Calculated properties

| formula | system | functional | remark | result |
|---|---|---|---|---|
| amorphous Fe45B27Co15Ta13 | - | r2SCAN meta-GGA | a learned potential made the glass; this method failed its lab check | κ_ph at 300 K 0.66 W m⁻¹ K⁻¹ |
| amorphous Zr₀.₉₄Hf₀.₀₆O₂ | - | r2SCAN+rVV10 | a learned potential made the glass | vibrational specific heat (harmonic, T = 100 K) 0.168 J/(g K); vibrational specific heat (harmonic, T = 150 K) 0.267 J/(g K); vibrational specific heat (harmonic, T = 200 K) 0.345 J/(g K); vibrational specific heat (harmonic, T = 250 K) 0.401 J/(g K); vibrational specific heat (harmonic, T = 300 K) 0.442 J/(g K); vibrational specific heat (harmonic, T = 400 K) 0.493 J/(g K) |
| amorphous Ni54Ta40P6 | - | r2SCAN meta-GGA | a learned potential made the glass; some cells are partly ordered | vibrational specific heat (harmonic, T = 100 K) 0.147 J/(g K); vibrational specific heat (harmonic, T = 150 K) 0.185 J/(g K); vibrational specific heat (harmonic, T = 200 K) 0.204 J/(g K); vibrational specific heat (harmonic, T = 250 K) 0.214 J/(g K); vibrational specific heat (harmonic, T = 300 K) 0.220 J/(g K); vibrational specific heat (harmonic, T = 400 K) 0.227 J/(g K) |
| amorphous Si₀.₅₉Al₀.₂₇Y₀.₁₄OxNy (N/(N+O) = 0.18) | - | r2SCAN meta-GGA | a learned potential made the glass | formation energy E_f -2.717 eV per atom |
| amorphous Se₅₂Ge₃₅Sb₁₃ | - | r2SCAN with HSE06's shift | a learned potential made the glass | refractive index at a wavelength of 1550 nm 3.322 |
| amorphous Hf₀.₁₆₆₇Si₀.₁₆₆₇O₀.₆₆₆₇ | substitutional Ga impurity at the Si site | HSE06 hybrid DFT | this method missed its lab check; a learned potential made the glass; only 3 of 6 sites gave a value | standard deviation over sites of the vertical charge transition level above the VBM, charge -2 to -1 0.53 eV |
| amorphous Ta78Si22 oxide | - | r2SCAN+rVV10 | a learned potential made the glass; this method failed its lab check; its conductivities tend to be low | κ_AF(600 K) 0.768 W m⁻¹ K⁻¹ |
| amorphous Se₇₇Ge₂₃ | - | r2SCAN+rVV10 | a learned potential made the glass | vibrational specific heat (harmonic, T = 100 K) 0.218 J/(g K); vibrational specific heat (harmonic, T = 150 K) 0.262 J/(g K); vibrational specific heat (harmonic, T = 200 K) 0.284 J/(g K); vibrational specific heat (harmonic, T = 250 K) 0.296 J/(g K); vibrational specific heat (harmonic, T = 300 K) 0.304 J/(g K); vibrational specific heat (harmonic, T = 400 K) 0.311 J/(g K) |